First-principles data

Calculations on a gallium dangling bond back-bonded to three nitrogen atoms near the interface of SiO2 on polar GaN faces (0.7 Å into the GaN from interface 1, the Ga face, (0001), of GaN against SiO2, total charge 0, reaction: among the atoms of Ga-H + HF, a step that breaks Ga-O and F-H and forms Ga-F and H-H) with HSE06 hybrid DFT (remark: one path at one site in one model; a more direct path may be much lower; the H2 is bound to the site; an end point may not be fully relaxed; the top is that of the reactants' approach, before the bond breaks; more than one step, with one saddle converged; not checked against measurements) yield a relative energy of the transition structure (zero: neutral passivated defect alone + gaseous HF) of 0.28 eV.